hydroxylated (0001) surface of α-quartz SiO₂ with 9.7 geminal Si-OH groups per nm², etch step (*O)SiCl3 + HF(g) → *OH + SiCl3F(g) (HF breaking the last Si-O back bond; once the site has reacted with 1 HCl), in-plane cell area of 1.44 nm² / HSE06-D3(BJ)//r2SCAN+rVV10 (remark: not checked against measurements) / pre-reaction adsorption energy (negative = favorable) -0.41 eV / ΔE (separated reactants → separated products) -0.37 eV / relative energy of the adsorbed product state (separated reactants = 0) -0.87 eV / E_des of the gaseous product 0.50 eV